Calculated properties

| Crystal | Symmetry | Case | Functional | Remark | Result |
|---|---|---|---|---|---|
| gallium(III) antimonide | F$\bar{4}$3m | Sc substituting for Ga at the (111) coherent twin boundary, rotation twin, q = 0 | DFT (r2SCAN) | - | scandium Bader net charge at the nearest site to the fault plane 1.58 e; shortest interatomic distance from Sc at the site adjacent to the fault plane (closest site) 2.806 Å; net atomic charge of Sc from Bader analysis, far from the fault 1.58 e; nearest-neighbor distance of Sc far from the fault 2.805 Å; V$_{rel}$ (far from the fault) 15.4 Å3 |
| baddeleyite-type hafnium dioxide | - | N dopant on an O site complexed with an Al dopant on a Hf site (N$_\text{O}$–Al$_\text{Hf}$), charge -1, spin 1/2, on the O site with 3 Hf at a mean 2.08 Å, about C1 symmetry, nucleus: O with 4 Hf at 2.12 to 2.27 Å, 3.03 Å from the atom with the most spin | r²SCAN on HSE06 geometries | this charge is never the stable one | e²qQ/h for ¹⁷O -0.66 MHz; Voronoi atomic spin population ρ 0.014 electrons |
| amorphous InGaZnO$_4$ cooled from the melt at 270 K/ps | - | In atom (neighbours O at 2.07, 2.11, 2.11, 2.14 and 2.21 Å; nearest metal Ga at 3.08 Å), quenched sample no. 7, free of defects | DFT (r2SCAN) | not checked against measurements; a learned potential made the glass | In 1s binding energy shift without final-state effects, relative to the In average in the defect-free film 0.07 eV |
| fourth transition state in the aqueous cleavage of the Si-O bond of Si(OSiH3)2(OH)-OSiH3 (a cluster model of SiO2) by NH3 | - | 3 further explicit waters, etchant at 1 mol/L, associative path; at this point: Si-O breaks | ωB97M-V/SMD//B3LYP-D4 | - | Wiberg bond index of the Si–O bond to the leaving group 0.18; IAO partial charge of the central Si 1.82 e; IAO charge on the leaving O -0.87 e |
| elemental silicon-I | - | H interstitial complexed with the C interstitial (H$_\text{i}$–C$_\text{i}$), charge +1, atom: C with 1 H at 1.10 Å and 3 Si at 1.80 to 1.92 Å, part of the defect | HSE06 ΔSCF on r²SCAN geometries | such values missed their lab check; one k-point can split like atoms by about 0.3 eV | C 1s binding energy minus that of carbon substituting for silicon in charge state 0 -0.49 eV |
| Al(C$_2$H$_5$)$_2$F(ads) → Al(C$_2$H$_5$)F(ads) + C$_2$H$_5$(ads) on mixed-terminated (Al/Rh) RhAl(110) | - | - | optB88-vdW//rev-vdW-DF2 | the same calculation in rev-vdW-DF2 missed its lab check | barrier height from the adsorbed reactant to the transition state 0.19 eV; transition-state energy referenced to the vapour-phase reactant -1.70 eV |
| disordered RuO2 layer on Ru(0001), with 3.8 OH per nm² (a model of ruthenium's native oxide) | - | reaction O-H* + Ru(tmm)(CO)3 → O-Ru(CO)3(tmm·H)* (Ru(tmm)(CO)3 = tricarbonyl(trimethylenemethane)ruthenium) at a full inhibitor layer of butanethiol (bound by BuSH + OH* → C4H9S* + H2O; 3.8 per nm²), less one molecule per cell,, 1.57 nm² cell, gas at 10 Pa | transition-state theory on optB88-vdW//r²SCAN+rVV10 | not checked against measurements; a higher saddle may lie on the way; an unconfirmed saddle; its electronic state is in doubt; one patch of a glass that a learned potential made; the product can fall back, so it assumes a further step that takes 1 s; the reference layer relaxed to a lower form; with estimated vibrations | log10 of the site-normalised net rate (s⁻¹) at 150 °C, parallel reactions not considered -23.6; log10 of the site-normalised net rate (s⁻¹) at 250 °C, parallel reactions not considered -21.8; log10 of the site-normalised net rate (s⁻¹) at 350 °C, parallel reactions not considered -20.5 |
| interstitial oxygen in amorphous indium gallium zinc oxide (In:Ga:Zn = 1:1:2) | - | at a site where it rests at charge 0 as a peroxide ion, with O bonded to Ga at 2.13 Å, Zn at 2.16 Å, In at 2.22 Å, and O bonded to Ga at 1.91 Å, Zn at 2.10 Å, Zn at 2.11 Å, Fermi level at the conduction band minimum, against ½O2 | HISS | a learned potential made the glass; not checked against measurements, and a related check on crystals missed; one site in one model; includes a lasting rearrangement of the glass | formation energy at charge -2 -1.64 eV |
| the gas-phase dissociative electron attachment e⁻ + BaF → Ba + F⁻ | - | - | PBE0-D3(BJ)//ωB97X-D3(BJ) | not checked against measurements | thermodynamic threshold (T = 0 K) 2.78 eV |
| gaseous Ru(allyl)Cl(CO)2 | - | name: (allyl)dicarbonylchlororuthenium | ωB97M-V//ωB97X-D3(BJ) | - | Ru 4d component of the MO hosting the attached electron after geometry relaxation of the anion 47 %; C 2p component of the MO hosting the attached electron after geometry relaxation of the anion 29 %; Ru 5s component of the MO hosting the attached electron after geometry relaxation of the anion 7 %; Cl 3p component of the MO hosting the attached electron after geometry relaxation of the anion 6 %; C 2s component of the MO hosting the attached electron after geometry relaxation of the anion 4 %; O 2p component of the MO hosting the attached electron after geometry relaxation of the anion 4 % |
| beryllium- and zirconium-codoped wurtzite AlN, with 4.17% and 4.17% of cation sites occupied, respectively | - | unstressed single-domain crystal, disorder represented by a single Al$_{44}$Be$_2$Zr$_2$N$_{48}$ quasirandom cell | r²SCAN+rVV10 | this method missed its lab check | d33 piezoelectric coefficient 6.3 pm/V; d31 piezoelectric coefficient -2.5 pm/V; d15 piezoelectric coefficient -2.6 pm/V; d33,f piezo coefficient of a clamped thin film (c-axis direction) 4.71 pm/V |
| bare TiN(100) surface | - | reaction hexyne → C6H9* + H* (by C-H scission, on the surface's metal atoms; hexyne = 3-hexyne), 1.16 nm² supercell, gas pressure 10 Pa | transition-state theory on optB88-vdW//r²SCAN+rVV10 | r2SCAN+rVV10 missed its lab check on sticking probabilities | Arrhenius parameter E$_a$ for the rate constant from the adsorbed state at 250 °C 1.08 eV; log10 of the rate constant from the adsorbed state in s⁻¹ at 250 °C 3.1; log10 of the reverse rate constant in s⁻¹ at 250 °C 4.0; log10 of the reaction probability at 250 °C -6.0 |
| single-silanol-terminated (101) surface of α-cristobalite SiO$_2$ with a hydroxyl density of 4.9 nm⁻² | - | etch step (*O)3Si(NH2) + HF(g) + H2O(g) → (*O)3SiF + H2O(g) + NH3(g) (HF replacing NH2, with H2O as the proton's relay), supercell cross-section 1.63 nm² | rev-vdW-DF2//r²SCAN+rVV10 | not checked against measurements | co-adsorption energy of the two reactant molecules (negative if bound) -1.26 eV; overall reaction energy (isolated reactants to isolated products) -0.52 eV; rxn energy (sep. reactants → sep. products, best site found) -0.63 eV; energy of reaction from infinitely separated reactants to surface-bound products prior to desorption -1.78 eV; energy required to desorb both gaseous products 1.26 eV |
| Al-doped Si$_3$Ge (P-4m2, 2.08% of Si sites substituted, 7.5×10²⁰ cm⁻³) | - | ordered alloy, periodic array of neutral dopants, site beside 2 Si and 2 Ge, at the undoped r2SCAN lattice, site symmetry mm2 | DFT (r2SCAN) | not checked against measurements; another form is close in energy, and other methods may prefer it | average Al nearest-neighbor distance 2.432 Å; length of the shortest bond to aluminum 2.424 Å; max. Al NN distance 2.440 Å; Al off-center displacement 0.01 Å; average first-nearest-neighbor (1NN) distance at the host site prior to substitution 2.379 Å; mean linear eigenstrain of the cell 0.124 % |
| gas-phase dissociative electron attachment e⁻ + MoCl(PMe3)2 → Mo(PMe3)2⁻ + Cl | - | - | PBE0-D3(BJ)//ωB97X-D3(BJ) | not checked against measurements; a ground state's spin is unsure | thermodynamic threshold (T = 0 K) 5.03 eV |
| clean (100) surface of tungsten | - | one impact of a neutral 25 eV He atom, perpendicular impact on a slab at 0 K, lateral offsets of 1.18 Å from an uppermost W and 1.37 Å from W lying 1.5 Å below the top, depth positive below the highest host atom | r²SCAN molecular dynamics | one trajectory, not a mean | E$_k$(slab) after 12.3 fs 0.16 eV; E$_k$(slab) after 14.5 fs 0.25 eV; E$_k$(slab) after 24.7 fs 1.45 eV; E$_k$(slab) after 31.7 fs 2.12 eV; E$_k$(slab) after 33.1 fs 2.81 eV; E$_k$(slab) after 45.1 fs 2.93 eV |
| amorphous In-Ga-O with In:Ga = 3:1 | - | In atom (bonded to 5 O at 2.02 to 2.35 Å), quenched sample no. 1, free of defects | r²SCAN with semicore states | such values missed their lab check, which had only other elements; a learned potential made the glass | ¹¹⁵In NMR quadrupolar coupling parameter C_Q -208 MHz |
| the gas-phase reaction SiMe2Cl2 → SiMe2Cl + Cl | - | - | CCSD(T)//PBE0-D3(BJ) | - | ΔH$_{diss}$(298 K) of the bond 476.1 kJ mol⁻¹ |
| gas-phase reaction Ge(acac)2 + H2O → Ge(OH)(acac) + Hacac | - | acac: acetylacetonato | r²SCAN-D4//PBE0-D3(BJ) | not checked against measurements | reaction enthalpy ΔH$_r$ at T = 298 K -0.7 kJ mol⁻¹ |
| splitting of chemisorbed SiF$_3$I into adsorbed SiF$_3$ and an iodine adatom on Si-terminated MoSi$_2$(112) with the tetragonal structure | - | - | harmonic transition-state theory on rev-vdW-DF2 | this method missed its lab check on barriers | log₁₀ of the forward rate constant k$_f$ (s⁻¹) at 200 °C 9.0; log₁₀ of the forward rate constant k$_f$ (s⁻¹) at 300 °C 9.6; log₁₀ of the forward rate constant k$_f$ (s⁻¹) at 400 °C 10.0; log10 of the site-normalized backward rate constant in s⁻¹ at unit coverages, 300 °C -2.7; log10 of the reactive sticking coefficient at 300 °C -3.7 |
| F in place of one Al atom in the top plane of the Al(111) surface | - | F relaxes off the site | rev-vdW-DF2 | - | F height above the topmost atoms of the clean surface 1.04 Å; off-site displacement of F 2.20 Å; nearest-neighbor F–Al distance 1.87 Å; AIM atomic charge q_F -0.98 e; largest atomic displacement in the host lattice 0.18 Å |
| HfF$_4$ in its bulk form | C2/c | etch reaction HfF4(s) + CH3SH(g) → HfF3(SCH3)(g) + HF(g) | HSE06-D3(BJ)//r²SCAN+rVV10 | only r2SCAN+rVV10 has a lab check's verdict | overall reaction energy, normalised to the number of atoms removed 3.24 eV |
| Mo(110), with half a layer of O in threefold hollows (2×1) | - | surface Mo atom (bonded to H, O and 10 Mo, and to C of the adsorbate; 1.0 Å below the adsorbate-free surface's top heavy atom) beside intact adsorbed AlEt3, coverage 0.89 per nm² | r²SCAN ΔSCF on r²SCAN+rVV10 geometries | its lab check passed, but had no case like this; at best metastable, as a reacted form is lower | Mo 3d5/2 core-electron binding energy (CEBE) from E$_F$ on a scale anchored to one measured line 228.14 eV; Mo 3d5/2 BE shift from the substrate signal 0.24 eV; initial-state contribution to the Mo 3d5/2 core-level shift relative to the substrate peak 0.41 eV; final-state contribution to the Mo 3d5/2 core-level shift relative to the substrate peak -0.17 eV |
| amorphous multicomponent oxide with In, Ga and Zn cations in a mole ratio of 2:2:1 | - | H atom (of a hydroxyl; nearest O at 1.004 and 1.62 Å; its O has Ga at 1.92 Å (which has 5 O), In at 2.29 Å (6 O), In at 2.43 Å (5 O)) at interstitial H (charge -1; as a hydroxyl; nearest metals Ga at 2.4 Å, Zn at 2.6 Å, Zn at 2.6 Å, In at 2.8 Å and Ga at 2.9 Å) | LAK on r²SCAN geometries | such values missed their lab check, which had only other elements; a learned potential made the glass; it may ionize in a larger cell; metals trap two of the electrons, and in HSE06 such forms are almost never as stable as charge +1 | ²H quadrupolar coupling constant (C_Q) 0.185 MHz; η$_Q$ 0.03 |